DFT (PBEsol) run on NASICON-type RbSn2P3O12, +1.6% uniaxial strain along [0001], other dimensions held (remark: doubtful) finished: hole mass (harmonic mean over directions) = 7.724 m_e
DFT (PBEsol) run on BiGaO3 [C2/m] finished: hole mass (harmonic mean over directions) = 1.845 m_e
DFT (r2SCAN) run on K2Sb4S7 [C2/c, monoclinic] (remark: doubtful) finished: hole mass (harmonic mean over directions) = 2.071 m_e
LAK run on ordered Ga0.2Al0.8P [Imm2, orthorhombic], -1% uniaxial strain along [010] finished: hole mass (harmonic mean over directions) = 0.364 m_e
RPBE run on ScBi2GaO6 [R3, rhombohedral], on the lattice of ScBi2AlO6 (remark: doubtful) finished: hole mass (harmonic mean over directions) = 3.528 m_e
DFT (PBEsol) run on PbBr2 [P42/mnm, tetragonal] finished: hole mass (harmonic mean over directions) = 0.989 m_e
vdW-DF run on Sr3HfTi2O9 [P4/mmm], at 7.5 GPa (remark: doubtful) finished: hole mass (harmonic mean over directions) = 1.259 m_e
rSCAN run on BaGa2ZrO6 [P4/mmm, tetragonal] finished: hole mass (harmonic mean over directions) = 1.181 m_e
DFT (PBEsol) run on MgZnSnSe4 [I-4] finished: hole mass (harmonic mean over directions) = 0.390 m_e
DFT (PBEsol) run on ScBiAl2O6 [R32, rhombohedral] finished: hole mass (harmonic mean over directions) = 1.288 m_e
rev-vdW-DF2 run on ordered Sn0.25Ge0.75Se [P-1, triclinic] finished: hole mass (harmonic mean over directions) = 0.334 m_e, energy relative to the Pm order = -0.481 meV/atom
GLLB-SC run on SnO2 [C2/c, monoclinic] (remark: doubtful) finished: hole mass (harmonic mean over directions) = 2.058 m_e
DFT (PBEsol) run on Cd7SSe6 [Imm2] finished: hole mass (harmonic mean over directions) = 0.151 m_e
optB88-vdW run on ordered WSe1.5Te0.5 [P3m1, trigonal] finished: hole mass (harmonic mean over directions) = 0.916 m_e
DFT (r2SCAN) run on SnSi4Ge5 [I-4m2], +1.5% biaxial strain in the (001) plane finished: hole mass (harmonic mean over directions) = 0.130 m_e, energy relative to the unstrained cell = 4.505 meV/atom, mean in-plane stress, positive in tension = 2.098 GPa
rev-vdW-DF2 run on ordered PbS0.25Se0.5Te0.25 [Pm, monoclinic] finished: hole mass (harmonic mean over directions) = 0.220 m_e